Simulation summary

[RPBE//rev-vdW-DF2] the reaction Ir(EtCp)(chd)* → Ir(EtCp)* + chd* on Ir(211), chd: 1,3-cyclohexadiene (remark: this method puts whole depositions too far uphill): reaction energy with each species adsorbed separately = -1.82 eV
[rev-vdW-DF2] reaction Ti(N(CH3)2)2Cl2* → Ti(N(CH3)2)Cl2* + N(CH3)2* on Si-terminated C54-TiSi2(111) precovered with 17.6 Si per nm², supercell area of 1.36 nm² (remark: this method puts whole depositions too far uphill; the surface itself rearranges; the layer rearranges into a lower form than its reference; the layer has a lower arrangement that the search missed; the search may have missed a lower arrangement of the layer): reaction energy with each species adsorbed separately = -1.53 eV
[optB88-vdW//rev-vdW-DF2] the reaction AlClI* → AlI* + Cl* on Al/Ir-terminated IrAl(110) (remark: this method puts whole depositions too far uphill): reaction energy with each species adsorbed separately = 0.32 eV
[r2SCAN on r2SCAN+rVV10 geometries] SiO2 in the amorphous state, reaction Si-O + CH3OH → Si-OCH3 + H-O of one molecule with one Si-O bond, attack at the Si of one SiO4 unit, 1.62 Å bond taken as typical, leaving O shared by 2 Si with a bridging angle of 142° (remark: the same calculation in r2SCAN+rVV10 missed its lab check on reaction energies; a learned potential made the glass): energy change on reaction, starting from the free gas and the gas-free glass (negative when favoured) = 0.92 eV
[HSE06-D3(BJ)//r2SCAN+rVV10] hydroxylated β-Ga2O3(010), with 5.8 terminal OH and 5.8 bridging OH per nm², etch step *Ga + *OH + HCl(g) → *Ga-Cl + H2O(g) (HCl turning OH into H2O), cell area 1.37 nm² (remark: not checked against measurements): energy of reaction for infinitely separated reactants and products = -0.57 eV, overall reaction energy at the best site identified (reactants and products both separated) = -0.70 eV, reaction energy from separated reactants to adsorbed products = -1.33 eV, E_des of the gaseous product = 0.76 eV
[r2SCAN+rVV10//rev-vdW-DF2] the reaction CC(O)CHCO* → OCCHCO* + C* on Ru(10-11) (remark: not checked against measurements): reaction energy with each species adsorbed separately = -0.93 eV
[r2SCAN+rVV10//rev-vdW-DF2] the reaction SiH3OC(CH3)(CHC(CH3)(O))* → SiH2OC(CH3)(CHC(CH3)(O))* + H* on Cu(111) (remark: not checked against measurements; a lower, chelated state may have been missed): reaction energy with each species adsorbed separately = -0.59 eV
[r2SCAN+rVV10//rev-vdW-DF2] reaction Sc(N(CH3)2)3* + H* → Sc(N(CH3)2)2* + HN(CH3)2* on Al/Sc-terminated Al3Sc(111) (remark: this method puts whole depositions too far uphill): reaction energy with each species adsorbed separately = 0.19 eV
[r2SCAN+rVV10//rev-vdW-DF2] reaction Al(CH3CH(CH2)CH3)2* → Al(CH3CH(CH2)CH3)* + CH3CH(CH2)CH3* on Al-terminated Al3Ta(110) (remark: this method puts whole depositions too far uphill): reaction energy with each species adsorbed separately = 0.28 eV
[r2SCAN+rVV10//rev-vdW-DF2] loss of one H atom from adsorbed SiHBr2 to the surface, forming SiBr2* and H*, on Si-terminated Mo3Si(110) (remark: not checked against measurements): reaction energy with each species adsorbed separately = 0.12 eV
[optB88-vdW//r2SCAN+rVV10] OH-terminated amorphous HfO2 (6.7 OH nm⁻²), reaction O-H* + Hf(MeCp)2Me(OMe) → O-Hf(MeCp)2(OMe)* + CH4 (Hf(MeCp)2Me(OMe) = methoxo(methyl)bis(methylcyclopentadienyl)hafnium) at a full inhibitor layer of butylphosphonic acid (bound by BuPO3H2 + OH* → PC4H10O3* + H2O; 3.3 per nm²), less one molecule per cell,, surface cell area 1.19 nm² (remark: not checked against measurements; a product has no bond to the surface, and might desorb; a surface atom is drawn up, over an unknown barrier; one patch of a glass that a learned potential made; the separated products may be too high): reaction energy including product desorption, relative to the separated reactants = -2.17 eV
[RPBE//r2SCAN+rVV10] Si0.5Ge0.5(100)-2×1 capped with one Cl per dimer atom, etch step (*Si)2(*SiCl)GeCl → the surface without it + GeCl2(g) (GeCl2 leaving, with its neighbour's Cl), bonded neighbors of one Ge in the initial state: Cl (2.16 Å), Si (2.40 Å), Si (2.41 Å), Si (2.46 Å), lateral cell area 1.22 nm² (remark: not checked against measurements; one random arrangement of the alloy): reaction energy to the separated products, at the best site found = 3.32 eV